Calculated properties

| compound | case | method | remark | result |
|---|---|---|---|---|
| a free-standing (112) film of 8 cation layers cut from tetragonal (P42/nmc) HfO2 | indexed on a 3.6 × 3.6 × 5.2 Å cell, with 1 NH3 taken up on each face per 36 Å² cell | one-shot HSE06 on r2SCAN+rVV10 orbitals and geometries | not checked against measurements; it may have no barrier to the lower form; sensitive to the arrangement of H; only metastable; the k-mesh can miss a band edge | VBM depth below the mean vacuum level of the two faces 6.67 eV; average electron affinity (EA) of the top and bottom surfaces 1.77 eV; calculated energy band gap (counting any surface states) 4.9 eV |
| slab model of the monoclinic Hf0.5Zr0.5O2 (-101) surface (P21/c, free-standing, 8 cation layers) | Hf planes alternating with Zr planes, NH3 coverage: 1 per 35 Å² cell on each face | one-shot HSE06 on r2SCAN+rVV10 orbitals and geometries | this method missed its lab check; sensitive to the arrangement of H; the k-mesh can miss a band edge | IE from the bulk valence band edge (two-face mean) 5.22 eV |
| slab model of the monoclinic ZrO2 (111) surface (P21/c, free-standing, 5 cation layers) | 2 F in place of one O, substitution density 2 per 49 Å² on each surface | r2SCAN+rVV10 | not checked against measurements; the k-mesh can miss a band edge | VBM depth below the mean vacuum level of the two faces 8.48 eV; average electron affinity (EA) of the top and bottom surfaces 4.17 eV; calculated energy band gap (counting any surface states) 4.3 eV |